crystal & case & functional & remark & result \\
\hline
free-standing (010) slab of monoclinic (P21/c) HfO$_2$ with 3 cation layers & nothing adsorbed on either face & r2SCAN+rVV10 & not checked against measurements; it may have no barrier to the lower form; only metastable & interlayer spacing between cation layers 1 and 2 (numbered from the surface, averaged over both faces) 2.583 Å \\
gas-phase dissociative electron attachment e⁻ + AlBr3(SMe2) → AlBr3⁻ + Me2S & - & r2SCAN-D4//ωB97X-D3(BJ) & not checked against measurements & thermodynamic threshold energy at 0 K -0.38 eV \\
the reaction cyclo[C(CCH)CHCHCHCHCH]* → cyclo[C(CCH)CCHCHCHCH]* + H* on Mo(110) & - & optB88-vdW//rev-vdW-DF2 & the same calculation in rev-vdW-DF2 missed its lab check & activation barrier relative to the adsorbed reactant 1.07 eV; E$_{TS}$ − E(gas-phase reactant) -4.13 eV \\
a-ZrO$_2$ & one Ar atom, at the migration bottleneck of one glass model, inside a ring with 5 Zr and 5 O members, centred 1.74 Å from the nearest atom before gas insertion, tightest contact 2.36 Å from guest Ar to host O & r2SCAN+rVV10 & not checked against measurements; a learned potential made the glass; bonds of the glass change; a lower path may be missing & bottleneck energy of the easiest permeation path through the glass, relative to the permeant in vacuum 5.87 eV; E$_a$ for diffusion (highest transition state on the easiest route through the glass vs. the most stable site) 4.63 eV; zero-point energy (ZPE) correction to the energy barrier for permeation 0.04 eV \\
amorphous InGaZnO4 (cooled at 270 K/ps) & O atom (bonded to 2 Ga and 1 Zn; 3.23 Å from the defect) at an O vacancy holding one H (charge +1; as H on metal; the missing O was bonded to 1 In and 3 Zn; nearest metals Zn at 1.9 Å, Zn at 1.9 Å, Zn at 2.3 Å, In at 2.4 Å and Ga at 3.6 Å) & r2SCAN meta-GGA & such values missed their lab check; a learned potential made the glass & electric quadrupole coupling constant C_Q of the O-17 nucleus 5.56 MHz; η$_Q$ 0.58 \\
CH$_3$C(O)NC/Co(0001) adsorption system & - & optB88-vdW//rev-vdW-DF2 & the same calculation in rev-vdW-DF2 missed its lab check & formation energy ΔE$_f$ with respect to gaseous CH$_4$, NH$_3$, H$_2$O and H$_2$ 3.37 eV \\
diamond cubic silicon & (N$_{\mathrm{i}}$ + N$_{\mathrm{i}}$) complex, C_2h configuration in charge state 0 & PBEsol at r2SCAN's lattice & - & mean N–Si distance over 3 neighbors of the other N of the defect pair in a 64-site cell with one k-point 1.747 Å; interatomic distance d_N–Si averaged over 3 Si atoms adjacent to one member of the defect's N pair (single-k-point calculation, 64-site supercell) 1.747 Å \\
gaseous HCOOH & name: formic acid & binary-encounter-Bethe (BEB) theory on Hartree-Fock orbitals with an ωB97M-V threshold & not checked against measurements & electron-impact ionisation rate coefficient for Maxwellian electrons at kT = 2 eV 4.1e-17 m³/s; electron-impact ionisation rate coefficient for Maxwellian electrons at kT = 3 eV 4.4e-16 m³/s; electron-impact ionisation rate coefficient for Maxwellian electrons at kT = 5 eV 3.7e-15 m³/s; electron-impact ionisation rate coefficient for Maxwellian electrons at kT = 10 eV 2.4e-14 m³/s \\